{"compound": "FeTe6O13", "space_group": "R-3", "method": "r²SCAN+U, with HSE06's ε∞", "ω_max(Γ) with LO–TO splitting [cm⁻¹]": 786}
{"compound": "MnBaP2O7", "space_group": "P-1", "method": "r²SCAN+U", "mean atomic volume [Å³/atom]": 13.3}
{"compound": "Fe2P-type Pt2Ge", "system": "(11-21) facet", "method": "r²SCAN", "E_surf [J m-2]": 1.22}
{"compound": "RhSi2", "space_group": "Fm-3m", "method": "isotropic Eliashberg theory in PBEsol", "superconducting transition temperature from isotropic Eliashberg theory [K]": 4.3}
{"compound": "Mn2Cu3Ca4O4S4", "space_group": "Ibam", "method": "r²SCAN", "bulk modulus B0 [GPa]": 100}
{"compound": "radium chromium niobium oxide (Ra2CrNbO6)", "space_group": "P63/mmc", "system": "temperature: 300, mass of: Ra, mass: 137.3", "method": "Boltzmann equation in r²SCAN+U, with Ra's mass set to 137.3", "remark": "without scattering by spins", "lattice thermal conductivity along the b axis at 300 K (BTE, r2SCAN+U) with the atomic mass of one element modified [W m-1 K-1]": 4.58, "lattice thermal conductivity along the c axis at 300 K (BTE, r2SCAN+U, one element's mass altered) [W m-1 K-1]": 4.82}
{"compound": "tantalum gallium silicide (Ta4GaSi)", "space_group": "I422", "system": "(111) facet", "method": "r²SCAN", "vacuum work function [eV]": 4.18}
{"compound": "CaGeSe2", "space_group": "R-3m", "method": "r²SCAN+rVV10", "magnetic moment [μ_B/atom]": 0.00}
{"compound": "TaGeH", "space_group": "P-6m2", "system": "(11-20) surface", "method": "r²SCAN", "E_surf [J m-2]": 2.00}
{"compound": "Rb2CdSnS4", "space_group": "I-42m", "method": "HSEsol", "formation energy per atom [eV atom⁻¹]": -0.95}
{"compound": "Ti4GaSn intermetallic", "space_group": "P-6m2", "method": "r²SCAN", "mean atomic volume [Å³/atom]": 17.2}
{"compound": "Mg3TeSe2", "space_group": "Cc", "method": "DD-RSH-CAM with spin-orbit coupling", "calculated DD-RSH-CAM minimum direct gap minus fundamental gap [eV]": 0.00}
{"compound": "SnGe2O6", "space_group": "C2/c", "method": "r²SCAN+rVV10", "bulk modulus B0 [GPa]": 69}
{"compound": "Cu2Ga2Te3Se", "space_group": "C2", "method": "HSE", "calculated energy gap [eV]": 1.32}
{"compound": "bismuth molybdenum oxide (BiMoO4)", "space_group": "P-1", "method": "r²SCAN", "calculated energy gap [eV]": 0.54}
{"compound": "Sr4In2N", "space_group": "I41/amd", "method": "r²SCAN", "rms Fermi velocity [10⁵ m/s]": 3.20, "unscreened plasma frequency along a [eV]": 2.40, "ωp (E ∥ b) [eV]": 2.40, "unscreened plasma frequency along c [eV]": 1.07}
{"compound": "lithium magnesium indium telluride (LiMg2InTe4)", "space_group": "I-42m", "method": "DD-RSH-CAM with spin-orbit coupling", "calculated DD-RSH-CAM minimum direct gap minus fundamental gap [eV]": 0.00}
{"compound": "Sr5Cr5O14", "space_group": "Cm", "method": "r²SCAN+U", "bulk modulus B0 [GPa]": 119}
{"compound": "hafnium niobium carbide (Hf2Nb2C3)", "space_group": "C2/m", "method": "phonons alone in r²SCAN, at 300 K", "mean free path of conduction electrons at 300 K with the r2SCAN meta-GGA [nm]": 9.2}
{"compound": "LiNi4Zn8 intermetallic", "space_group": "I4/mmm", "method": "r²SCAN", "formation energy per atom [eV atom⁻¹]": -0.23}
{"compound": "YSbSe3", "space_group": "Pnma", "method": "r²SCAN+rVV10", "magnetic moment [μ_B/atom]": 0.00}
{"compound": "Y3As2Te", "space_group": "P-3m1", "method": "r²SCAN", "r2SCAN-calculated λ × mean-squared phonon energy [meV²]": 60, "Allen-Dynes logarithmic average frequency ωln calculated with the r2SCAN functional [meV]": 17.6}
{"compound": "NiAs-type ScTe", "space_group": "P63/mmc", "method": "the Boltzmann equation for a metal (r²SCAN, scaled by Ziman's formula, with PBEsol's spin-orbit correction)", "phonon-limited resistivity at 77 K from the Ziman formula (r2SCAN, including any spin-orbit correction) [micro-ohm cm]": 7.19}
{"compound": "CdCu2SiTeS3", "space_group": "Cm", "system": "(111) facet", "method": "r²SCAN", "E_surf [J m-2]": 0.41}